DFT results

r2SCAN gives Ba2Bi2O5 in P4/mmm a C11 of 207 GPa, a C12 of 56.8 GPa, a C13 of 30.8 GPa, a C33 of 140 GPa, a C44 of 11.4 GPa and a C66 of 56.2 GPa.
r2SCAN+rVV10 predicts that VP2S6 in P1 has a C24 of 0.1 GPa, a C25 of -2.2 GPa, a C26 of -0.4 GPa, a C34 of 0.1 GPa, a C35 of 0.5 GPa and a C36 of -0.1 GPa.
r2SCAN+rVV10 predicts that C4H12CaO10 in P-1 has a C24 of 3.1 GPa, a C25 of 1.5 GPa, a C26 of 1.2 GPa, a C34 of -1.4 GPa, a C35 of 14.5 GPa and a C36 of -0.9 GPa.
r2SCAN gives EuVO4 in I4_1/a a C16 of -22.9 GPa.
r2SCAN gives Mg2Co in Fddd a C44 of 29.7 GPa, a C55 of 21.5 GPa and a C66 of 43.1 GPa.
r2SCAN predicts that PdPt6Al in P4/mmm has a C11 of 308 GPa, a C12 of 223 GPa, a C13 of 210 GPa, a C33 of 331 GPa, a C44 of 85.4 GPa and a C66 of 102 GPa.
r2SCAN gives Ga2Ti2O7 in P2_1/c a C46 of 18.0 GPa.
r2SCAN gives CaRh2PdC in P4/mmm a C11 of 323 GPa, a C12 of 136 GPa, a C13 of 107 GPa, a C33 of 233 GPa, a C44 of 45.0 GPa and a C66 of 95.1 GPa.